First-principles data

| Formula | Space group | Theory | Computed band gap in the cell [eV] | lab value |
|---|---|---|---|---|
| magnesium telluride | F4̄3m | HSE06, with r2SCAN's spin-orbit correction | 3.07 | band gap = 3.4 eV (zincblende, direct, low temperature) |